Computed values

- cobalt nickel silicide (CoNi$_{3}$Si$_{8}$) (Pmmm, #47), sheared by +1.12% between the [001] and [100] axes: DFT-LDA (remark: doubtful) electronic density of states near the Fermi level (within about 0.4 eV) 0.191 states/eV per atom
- hafnium titanium nitride (Hf$_{3}$Ti$_{4}$N$_{7}$) (R$\bar{3}$m, #166): DFT (PBE) electronic density of states near the Fermi level (within about 0.4 eV) 0.384 states/eV per atom
- tantalum titanium tin selenide (TaTi$_{2}$SnSe$_{8}$) (P2/m, #10): r2SCAN meta-GGA (remark: doubtful) electronic density of states near the Fermi level (within about 0.4 eV) 0.295 states/eV per atom
- Ga$_{3}$N$_{2}$Sb (P3m1, #156): r2SCAN meta-GGA electronic density of states near the Fermi level (within about 0.4 eV) 0.169 states/eV per atom